Within a collision-limit estimate on ωB97M-V//PBE0-D3(BJ) with Lindemann falloff, the gas-phase reaction Al(hfac)I2 → AlI2 + hfac (hfac: hexafluoroacetylacetonate) (remark: not checked against measurements) is found to have a log10 of an upper bound on the rate constant in s⁻¹ (300 °C, in 100 Pa of N2) of -28.7.

the gas-phase reaction SiI3CH2CHCH2 → CH2CHCH2 + SiI3 was studied in a collision-limit estimate on r2SCAN-D4//PBE0-D3(BJ) with Lindemann falloff (remark: not checked against measurements), where its log10 of an upper bound on the rate constant in s⁻¹ (300 °C, in 100 Pa of N2) equals -3.3.

Within a collision-limit estimate on PBE0-D3(BJ) with Lindemann falloff, the gas-phase reaction Al(N(CH3)2)2Cl → Al(N(CH3)2)(CH3N)Cl + CH3 (remark: not checked against measurements) is found to have a log10 of an upper bound on the rate constant in s⁻¹ (300 °C, in 100 Pa of N2) of -12.4.

Within a collision-limit estimate on ωB97M-V//PBE0-D3(BJ) with Lindemann falloff, the gas-phase reaction HBr → Br + H (remark: not checked against measurements) is found to have a log10 of an upper bound on the rate constant in s⁻¹ (300 °C, in 100 Pa of N2) of -25.1.

Within a collision-limit estimate on PBE0-D3(BJ) with Lindemann falloff, the gas-phase reaction CH2CHNH2 → CH2CH + NH2 (remark: not checked against measurements) is found to have a log10 of an upper bound on the rate constant in s⁻¹ (300 °C, in 100 Pa of N2) of -20.8.

the gas-phase reaction AlH2(N(CH3)2) → AlH2 + N(CH3)2 was studied in a collision-limit estimate on CCSD(T)//PBE0-D3(BJ) with Lindemann falloff (remark: not checked against measurements), where its log10 of an upper bound on the rate constant in s⁻¹ (300 °C, in 100 Pa of N2) equals -17.6.

Within a collision-limit estimate on ωB97M(2)//PBE0-D3(BJ) with Lindemann falloff, the gas-phase reaction CoO → Co + O (remark: not checked against measurements) is found to have a log10 of an upper bound on the rate constant in s⁻¹ (300 °C, in 100 Pa of N2) of -30.8.

the gas-phase reaction Ir(Me-amd)(CO)2 → Ir(CO)2 + Me-amd (Me-amd: N,N'-dimethylacetamidinate) was studied in a collision-limit estimate on ωB97M-V//PBE0-D3(BJ) with Lindemann falloff (remark: not checked against measurements; unsure, as CCSD(T) disagrees; spin-orbit coupling is treated only roughly), where its log10 of an upper bound on the rate constant in s⁻¹ (300 °C, in 100 Pa of N2) equals -17.2.

the gas-phase reaction Al(CH2CHCH2)Cl2 → Al(CH2CHCH2)Cl + Cl was studied in a collision-limit estimate on PBE0-D3(BJ) with Lindemann falloff (remark: not checked against measurements), where its log10 of an upper bound on the rate constant in s⁻¹ (300 °C, in 100 Pa of N2) equals -25.9.

the gas-phase reaction WOF4 → WOF3 + F was studied in a collision-limit estimate on CCSD(T)//PBE0-D3(BJ) with Lindemann falloff (remark: not checked against measurements), where its log10 of an upper bound on the rate constant in s⁻¹ (300 °C, in 100 Pa of N2) equals -30.5.

the gas-phase reaction Co(acac)3 → Co(acac)2 + acac (acac: acetylacetonate) was studied in a collision-limit estimate on PBE0-D3(BJ) with Lindemann falloff (remark: not checked against measurements; the products need a change of spin), where its log10 of an upper bound on the rate constant in s⁻¹ (300 °C, in 100 Pa of N2) equals 6.8.

the gas-phase reaction MoO2(acac)2 → MoO(acac)2 + O (acac: acetylacetonate) was studied in a collision-limit estimate on CCSD(T)//PBE0-D3(BJ) with Lindemann falloff (remark: not checked against measurements; a ground state's spin is unsure; the products need a change of spin), where its log10 of an upper bound on the rate constant in s⁻¹ (300 °C, in 100 Pa of N2) equals -30.8.

the gas-phase reaction CH2C(OH)CHCO → CH2C(CH)OH + CO was studied in a collision-limit estimate on ωB97M(2)//PBE0-D3(BJ) with Lindemann falloff (remark: not checked against measurements; a species has a lower, rearranged form; the products need a change of spin), where its log10 of an upper bound on the rate constant in s⁻¹ (300 °C, in 100 Pa of N2) equals -7.8.

Within a collision-limit estimate on CCSD(T)//PBE0-D3(BJ) with Lindemann falloff, the gas-phase reaction Al(CH3O)(CH3)2 → Al(CH3O)(CH3) + CH3 (remark: not checked against measurements) is found to have a log10 of an upper bound on the rate constant in s⁻¹ (300 °C, in 100 Pa of N2) of -13.5.

the gas-phase reaction Al(MeCp)(CH3)2 → AlH(CH3)2 + cyclo[C(CH2)CHCHCHCH] was studied in transition-state theory on CCSD(T)//PBE0-D3(BJ) with Lindemann falloff (remark: the same calculation in ωB97M-V missed its lab check on main-group rates; the saddle lies below the separated products; a bond opens before this saddle, over an unknown barrier), where its log10 of an upper bound on the rate constant in s⁻¹ (300 °C, in 100 Pa of N2) equals -3.9.

Within a collision-limit estimate on r2SCAN-D4//PBE0-D3(BJ) with Lindemann falloff, the gas-phase reaction Si(CH3)3(OC(CF3)(CHC(CF3)(O))) → Si(CH3)2(OC(CF3)(CHC(CF3)(O))) + CH3 (remark: not checked against measurements) is found to have a log10 of an upper bound on the rate constant in s⁻¹ (300 °C, in 100 Pa of N2) of 6.2.